Computed values

* low-density amorphous InGaZnO₄ (5.24 g/cm³), In atom (bonded to 4 O; 3.42 Å from the defect) at interstitial H (charge -1; as H on metal; nearest metals In at 1.8 Å, Zn at 2.0 Å, Zn at 2.4 Å, Zn at 2.5 Å and In at 3.2 Å): r2SCAN (remark: such values missed their lab check, which had only other elements; a learned potential made the glass; usually not the lowest form at this charge) quadrupole coupling C_Q of ¹¹⁵In 288 MHz, field-gradient asymmetry η 0.79